Calculated properties

At the RPBE-D3//r²SCAN+rVV10 level, AlMe3 adsorbed on bare β-Si3N4(10-10) (coverage 0.76 per nm², reacted: split into AlCH3 (on N) and 2 × CH3 (on Si), 2 Al-C bonds opened) (remark: not checked against measurements; counts from the monomer, though the vapour can be largely dimers) shows a reactive adsorption energy from the gas (negative if exothermic) of -7.65 eV.

According to vdW-DF2, HfCp(NMe2)3 adsorbed on Ru(0001), with a full layer of H in fcc hollows (coverage 0.99 per nm², reacted: HfC11H24N3 (with H from the surface, unbound)) (remark: not checked against measurements; other products may be lower) has a reactive adsorption energy from the gas (negative if exothermic) of -1.07 eV.

According to rev-vdW-DF2, trimethylindium on clean Pt(111) (coverage 0.94 per nm², reacted: split into InCH3 (on Pt) and 2 × CH3 (on Pt), 2 In-C bonds opened) (remark: the same calculation in r2SCAN+rVV10 missed its lab check) has a reactive adsorption energy from the gas (negative if exothermic) of -3.86 eV.

According to rev-vdW-DF2//r²SCAN+rVV10, SiH3(NMe2) adsorbed on bare Si(100), with buckled dimers (p(2×2)) (coverage 0.85 per nm², reacted: split into SiH3 (on Si) and C2H6N (on Si), 1 Si-N bond opened) (remark: the same calculation in r2SCAN+rVV10 missed its lab check; other products may be lower) has a reactive adsorption energy from the gas (negative if exothermic) of -2.31 eV.

At the rev-vdW-DF2 level, TaCl5 adsorbed on bare W(110) (coverage 0.88 per nm², reacted: split into TaCl4 (on W) and Cl (on W), 1 Ta-Cl bond opened) (remark: the same calculation in r2SCAN+rVV10 missed its lab check; other products may be lower) shows a reactive adsorption energy from the gas (negative if exothermic) of -5.02 eV.

According to r²SCAN+rVV10, atomic H adsorbed on Ge(111), with one H on each top Ge atom (coverage 0.80 per nm², reacted: H2 (with H from the surface, unbound)) (remark: not checked against measurements; other products may be lower) has a reactive adsorption energy from the gas (negative if exothermic) of -1.51 eV.

At the RPBE-D3//r²SCAN+rVV10 level, HCl-adsorbed hydroxylated bixbyite In2O3 (111) surface, 3.4 bridging OH groups/nm² (coverage 0.56 per nm², reacted: split into Cl (on In) and H (on O), 1 Cl-H bond opened) (remark: not checked against measurements; other products may be lower) shows a reactive adsorption energy from the gas (negative if exothermic) of -1.63 eV.

At the RPBE-D3//r²SCAN+rVV10 level, SiH3(NiPr2)/α-Al2O3(0001) (clean surface) (coverage 0.73 per nm², reacted: split into SiC6H16N (on Al and O) and H (on Al), 1 Si-H bond opened) (remark: not checked against measurements; other products may be lower) shows a reactive adsorption energy from the gas (negative if exothermic) of -2.04 eV.